Calculated properties

Compound & Space group & Theory & Result \\
\hline
DyRh2Zn20 & Fd-3m, no. 227 & DFT (r2SCAN) & electrons per atom (filled shells, Dy 5d) 3.5; band centre from the Fermi level (filled shells, Dy 5d) -2.12 eV; electrons per atom (filled shells, Rh 4d) 8.8; band centre from the Fermi level (filled shells, Rh 4d) -2.97 eV; electrons per atom (filled shells, Zn 3d) 10; band centre from the Fermi level (filled shells, Zn 3d) -7.55 eV \\
MoCuP2 & P63/mmc & DFT (r2SCAN) & electrons per atom (filled shells, Mo 4d) 5.4; band centre from the Fermi level (filled shells, Mo 4d) -3.48 eV; electrons per atom (filled shells, Cu 3d) 9.6; band centre from the Fermi level (filled shells, Cu 3d) -3.95 eV; electrons per atom (filled shells, P 3p) 3.6; band centre from the Fermi level (filled shells, P 3p) -4.46 eV \\
C9H10HoNO9 & P-1 & r²SCAN+rVV10 & electrons per atom (filled shells, N 2p) 3.7; band centre from the valence band top (filled shells, N 2p) -6.49 eV; electrons per atom (filled shells, H 1s) 0.5; band centre from the valence band top (filled shells, H 1s) -6.13 eV; electrons per atom (filled shells, Ho 5d) 1.2; band centre from the valence band top (filled shells, Ho 5d) -4.70 eV \\
monoclinic GdI$_{6}$Y & No. 5 & r²SCAN+rVV10 & electrons per atom (filled shells, Gd 5d) 1.8; electrons per atom (filled shells, Gd 4f) 7.1; band centre from the valence band top (filled shells, Gd 4f) -4.55 eV; electrons per atom (filled shells, Y 4d) 1.8; electrons per atom (filled shells, I 5p) 5.3; band centre from the valence band top (filled shells, I 5p) -1.40 eV \\